Simulation summary

At the r2SCAN+rVV10 shifted to the HSE06 gap level, monoclinic RuHBr4 [C2/c] shows an absorption coefficient at 589 nm from direct transitions of 17 per μm.
According to r2SCAN+rVV10 shifted to the HSE06 gap, Rb2K2CdSb2 [R-3m] has an absorption coefficient at 589 nm from direct transitions of 3.7 per μm.
According to r2SCAN+rVV10 shifted to the HSE06 gap, monoclinic C16H6N4O4 [P2_1] has an absorption coefficient at 589 nm from direct transitions of 4.7 per μm.
According to r2SCAN shifted to the HSE06 gap, trigonal SrGeIrO6 [P-31c] has an absorption coefficient at 589 nm from direct transitions of 7.5 per μm.
According to r2SCAN+rVV10 shifted to the HSE06 gap, CuSe2Br6 [P-1] has an absorption coefficient at 589 nm from direct transitions of 11 per μm.
According to r2SCAN+U shifted to the HSE06 gap, orthorhombic FeIn2PuO8 [Cmmm] has an absorption coefficient at 589 nm from direct transitions of 3.5 per μm.
According to r2SCAN shifted to the HSE06 gap with spin–orbit coupling, CsAt2 [I4/mmm] has an absorption coefficient at 589 nm from direct transitions of 39 per μm.
According to r2SCAN+rVV10 shifted to the HSE06 gap, K3NaAg2As2 [Pm] has an absorption coefficient at 589 nm from direct transitions of 5.7 per μm.
According to r2SCAN+rVV10 shifted to the HSE06 gap, orthorhombic FrAuPuSe3 [Cmcm] has an absorption coefficient at 589 nm from direct transitions of 14 per μm and an ideal solar conversion efficiency of a 0.5 micron thick PV cell without phonon-assisted absorption of 13.3 %.
According to r2SCAN shifted to the HSE06 gap, tetragonal K2AuO2 [I4/mmm] has an absorption coefficient at 589 nm from direct transitions of 5.9 per μm.
According to r2SCAN+rVV10 shifted to the HSE06 gap, monoclinic Ag3CuCl8 [C2/m] has an absorption coefficient at 589 nm from direct transitions of 29 per μm.
According to r2SCAN shifted to the HSE06 gap, monoclinic LiSr3IrO6 [C2/c] has an absorption coefficient at 589 nm from direct transitions of 11 per μm.
According to r2SCAN+rVV10 shifted to the HSE06 gap, Rb2TiPoS2 [Cmcm] has an absorption coefficient at 589 nm from direct transitions of 8.8 per μm.
At the r2SCAN+U shifted to the HSE06 gap level, triclinic Sr2Fe2(PO4)3F2 [P-1] shows an absorption coefficient at 589 nm from direct transitions of 5.4 per μm.
At the r2SCAN+rVV10 shifted to the HSE06 gap level, tetragonal Cs2CuCdBr6 [I4/mmm] shows an absorption coefficient at 589 nm from direct transitions of 5.2 per μm.
According to r2SCAN+rVV10 shifted to the HSE06 gap, C28H40O2 [P-1] has an absorption coefficient at 589 nm from direct transitions of 0.82 per μm and an ideal solar conversion efficiency of a 0.5 micron thick PV cell without phonon-assisted absorption of 9.7 %.